At the RPBE on r2SCAN geometries level, a Zn interstitial defect in Ti2AlN (P6_3/mmc) (remark: not checked against measurements) shows a solution energy (against bulk Zn) of 1.69 eV.
At the PBEsol on rescaled r2SCAN geometries level, a S interstitial defect in iridium dioxide (IrO2) (P4_2/mnm) (most stable site, S takes a site of O and pushes that atom out, S next to 1 O, host O displaced off the lattice sites, S taken from S2 gas) (remark: not checked against measurements) shows a solution energy (without zero-point energy) of 3.30 eV and a solution energy (with zero-point energy from r2SCAN) of 3.38 eV.